Simulation summary

Q: What does collision-limit rate theory on PBE0-D3(BJ)//ωB97X-D3(BJ) give for the gas-phase ligand exchange CuI + AlH(CH3)2 → CuH + Al(CH3)2I (remark: not checked against measurements; no saddle was found, and the real rate may be far lower; the pair may be trapped as a complex)?
A: The log10 of an upper limit on the rate constant (cm³ molecule⁻¹ s⁻¹) at 100 °C in the high-pressure limit is -10.1, the log10 of an upper limit on the rate constant (cm³ molecule⁻¹ s⁻¹) at 200 °C in the high-pressure limit is -10.1, the log10 of an upper limit on the rate constant (cm³ molecule⁻¹ s⁻¹) at 300 °C in the high-pressure limit is -10.0 and the log10 of an upper limit on the rate constant (cm³ molecule⁻¹ s⁻¹) at 400 °C in the high-pressure limit is -10.0.

Task: estimate the HSE06 on r²SCAN+rVV10 geometries result for ZrO₂, tetragonal, S.G. P42/nmc, cation sites 3.12% Ba and 6.25% Nb (fully relaxed, single Zr₂₉Nb₂BaO₆₄ SQS) (remark: not checked against measurements).
Answer: highest occupied electronic level measured from that of the polar Pca2_1 structure, with energies lined up at the anions -0.23 eV and E_CBM − E_CBM(polar Pca21 phase), aligned at the anions 0.17 eV

Task: estimate the rev-vdW-DF2 result for an ordered monolayer of the phosphonic acid C12H24F3O3P (R-PO(OH)2 → RPO3H* + ½ H2, R = 12,12,12-trifluorododecyl) on bare Rh(111) (3.22 molecules per nm², 1 per cell) (remark: this kind of calculation missed its lab check; such changes were mostly too negative).
Answer: ΔΦ -0.83 eV

Q: What does r²SCAN on rescaled PBEsol geometries give for a freestanding (100) thin film (t = 0.69 nm) of nickel [Fm3̄m] (4-layer slab) (remark: not checked against measurements)?
A: The energy per atom relative to the bulk crystal at 0 K is 0.478 eV/atom and the excess energy per unit nominal surface area at 0 K is 2.53 J m⁻².